Calculated properties

| crystal | symmetry | method | bulk modulus [GPa] | observed |
|---|---|---|---|---|
| Ba2HfTiRh2P4 | C222 | HSE06 | 80 | - |
| Ti3NbN4 | Pm-3m | GAM | 263 | - |
| orthorhombic ZrTiCo₂Si₂ | Imma | SevenNet-0 (machine-learned potential) | 146 | - |
| tetragonal ordered Zr₂Si₀.₂₅Ge₀.₇₅ | P422 | PBEsol | 130 | - |
| hexagonal BaAgSn | P6̄m2 | PBEsol | 37 | - |
| orthorhombic SrCaCdAsP | Cmc2₁ | SevenNet-0+D3(BJ) (machine-learned potential) | 48 | - |
| trigonal In₄Al₂PBi₅ | P3m1 | PET-OMAD-S (machine-learned potential) | 39 | - |
| Zr3S5Te | P3m1 | HSE06+D3(BJ) | 43 | - |
| orthorhombic TiGeO₄ | Cmmm | PET-OMAD-S (machine-learned potential) | 220 | - |
| trigonal W₂RhCuAl₈ | P312 | MACE-MPA-0 (machine-learned potential) | 142 | - |
| trigonal MgAu₂ZnSn | P3m1 | HSE06 | 79 | - |
| tetragonal BaGa₂Ge₂ | I4/mmm | HSE06 | 46 | - |
| Co2AuIn | P4/mmm | MACE-MPA-0 (machine-learned potential) | 137 | - |
| trigonal AgAl₅ | P3̄m1 | EAM (force field) | 87 | - |
| rhombohedral LuIn₃GaN₅ | R3m | PBEsol | 139 | - |
| orthorhombic Rb₂AuI | Cmcm | PBEsol | 11 | - |
| NbMoSi | P-62m | HSE06 | 241 | - |
| cubic Sr₂TiAlO₆ | Fm3̄m | r²SCAN | 178 | - |
| tetragonal ordered AlP₀.₆As₀.₄ | I4̄m2 | PET-OMAD-S (machine-learned potential) | 77 | - |
| orthorhombic ordered MgCl₁.₅Br₀.₅ | Pmm2 | HSE06+D3(BJ) | 18 | - |
| rhombohedral In₅Ga₂As₇ | R3m | PBEsol | 58 | - |
| orthorhombic AgHSe | Aem2 | rVV10 | 18 | - |
| NbWVC3 | Cm | PBEsol | 317 | - |
| wurtzite AlN | - | PET-OMAD-S (machine-learned potential) | 193 | bulk modulus 220 GPa (wurtzite) |